Task: estimate the r2SCAN+rVV10 result for the etch step (*Ge)GeF3 + H2O(g) → *GeH + GeF3(OH)(g) (H2O breaking the last Ge-Ge back bond; once the site has reacted with 2 HF) on H/Ge(100)-(2×1) with H-Ge-Ge-H dimers (supercell cross-section 1.28 nm²) (remark: may include the relief of strain in an etched pit).
Answer: length of the new Ge-H bond in the product 1.54 Å